{"compound": "Zr4RhCu", "space_group": "I422", "method": "r²SCAN", "wavelength of the dip in reflectivity [nm]": 480, "R at the reflectance dip [%]": 53}
{"compound": "cubic Cd2MgLa", "space_group": "Fm-3m, #225", "method": "r²SCAN", "wavelength of the dip in reflectivity [nm]": 540, "R at the reflectance dip [%]": 57}
{"compound": "Mg2ZrZn3", "space_group": "P4/mmm", "method": "r²SCAN", "wavelength of the dip in reflectivity [nm]": 420, "R at the reflectance dip [%]": 58}
{"compound": "hexagonal GaMoVC", "space_group": "P-6m2, #187", "method": "r²SCAN", "wavelength of the dip in reflectivity [nm]": 670, "R at the reflectance dip [%]": 41}